Simulation summary

| crystal | space group | functional | remark | enthalpy of formation [eV atom⁻¹] |
|---|---|---|---|---|
| C<sub>2</sub>TaW<sub>2</sub> | P6<sub>3</sub>/mmc, #194 | PET-OMat-S (machine-learned potential) | - | -0.1 |
| Se<sub>2</sub>Te<sub>2</sub>TiZr | P-3m1, #164 | vdW-DF3-opt1 | doubtful: it includes the strain energy of another functional's geometry | -1.1 |
| CaCu<sub>6</sub>Ga<sub>2</sub> | P4/mmm, #123 | HSE06 hybrid DFT | - | -0.1 |
| Rb<sub>2</sub>S<sub>4</sub>SbSc | P2/m, #10 | DFT (PBEsol) | - | -1.2 |